According to r2SCAN, monoclinic Pt$_{4}$Ti$_{3}$Zn$_{2}$ [No. 12] has a zinc electric field gradient (V$_{zz}$) of -3.27 ×10²¹ V/m², a Zn quadrupolar asymmetry parameter η$_{Q}$ of 0.51, a Zn quadrupolar coupling constant C$_{Q}$ (absolute value) of 9.65 MHz and a maximum zinc nuclear quadrupole resonance (NQR) frequency of 2.77 MHz.

According to r2SCAN, orthorhombic LiS$_{4}$TlY$_{2}$ [No. 63] has an yttrium electric field gradient (V$_{zz}$) of 1.53 ×10²¹ V/m² and an Y quadrupolar asymmetry parameter η$_{Q}$ of 0.35.

According to r2SCAN+rVV10, monoclinic AsSTe$_{2}$Y$_{4}$ [No. 10] has an arsenic electric field gradient (V$_{zz}$) of 0.67 ×10²¹ V/m², an As quadrupolar asymmetry parameter η$_{Q}$ of 0.77, an As quadrupolar coupling constant C$_{Q}$ (absolute value) of 5.01 MHz, a maximum arsenic nuclear quadrupole resonance (NQR) frequency of 2.74 MHz, a sulfur electric field gradient (V$_{zz}$) of 0.49 ×10²¹ V/m² and a S quadrupolar asymmetry parameter η$_{Q}$ of 0.53.

At the r2SCAN+rVV10 level, C8H14N4O4S2Zn [C2/c] shows a zinc electric field gradient (V$_{zz}$) of 3.09 ×10²¹ V/m², a Zn quadrupolar asymmetry parameter η$_{Q}$ of 0.49, a Zn quadrupolar coupling constant C$_{Q}$ (absolute value) of 9.10 MHz, a maximum zinc nuclear quadrupole resonance (NQR) frequency of 2.62 MHz, a sulfur electric field gradient (V$_{zz}$) of 21.4 ×10²¹ V/m² and a S quadrupolar asymmetry parameter η$_{Q}$ of 0.43.

According to r2SCAN, tetragonal Ba$_{2}$CuIr$_{3}$Sb$_{4}$ [No. 115] has a barium electric field gradient (V$_{zz}$) of -3.04 ×10²¹ V/m², a Ba quadrupolar asymmetry parameter η$_{Q}$ of 0.52, a Ba quadrupolar coupling constant C$_{Q}$ (absolute value) of 17.4 MHz, a maximum barium nuclear quadrupole resonance (NQR) frequency of 9.07 MHz, a copper electric field gradient (V$_{zz}$) of 0.76 ×10²¹ V/m² and a Cu quadrupolar asymmetry parameter η$_{Q}$ of 0.00.

At the r2SCAN level, hexagonal NiSiY [No. 187] shows an yttrium electric field gradient (V$_{zz}$) of -3.39 ×10²¹ V/m², an Y quadrupolar asymmetry parameter η$_{Q}$ of 0.00, a nickel electric field gradient (V$_{zz}$) of 1.96 ×10²¹ V/m², a Ni quadrupolar asymmetry parameter η$_{Q}$ of 0.00, a Ni quadrupolar coupling constant C$_{Q}$ (absolute value) of 7.66 MHz and a maximum nickel nuclear quadrupole resonance (NQR) frequency of 3.83 MHz.

At the r2SCAN+rVV10 level, rhombohedral Ba$_{4}$IPt$_{2}$ [No. 166] shows an iodine electric field gradient (V$_{zz}$) of 5.44 ×10²¹ V/m², an I quadrupolar asymmetry parameter η$_{Q}$ of 0.00, an I quadrupolar coupling constant C$_{Q}$ (absolute value) of 90.6 MHz and a maximum iodine nuclear quadrupole resonance (NQR) frequency of 27.2 MHz.

At the r2SCAN+rVV10 level, monoclinic Cl$_{6}$O$_{3}$PRe [No. 14] shows a rhenium electric field gradient (V$_{zz}$) of -35.8 ×10²¹ V/m², a Re quadrupolar asymmetry parameter η$_{Q}$ of 0.07, a Re quadrupolar coupling constant C$_{Q}$ (absolute value) of 1679 MHz, a maximum rhenium nuclear quadrupole resonance (NQR) frequency of 503 MHz, a phosphorus electric field gradient (V$_{zz}$) of -5.60 ×10²¹ V/m² and a P quadrupolar asymmetry parameter η$_{Q}$ of 0.05.